First-principles data

gas-phase silyl group transfer between IrCl(CO)3 and Si2Cl6 producing Ir(SiCl3)(CO)3 and SiCl4 by ωB97X-D3(BJ) -> Ir-Si distance (new bond, first product) 2.40 Å, Mayer bond order of the first product's new iridium–silicon bond 0.79, charge on Ir in the first product from Hirshfeld population analysis -0.09 e, r_Si–Cl (new bond in product 2) 2.02 Å, second-product Mayer bond order for the newly created Si–Cl bond 1.25, Hirshfeld atomic charge of Si in the second reaction product 0.34 e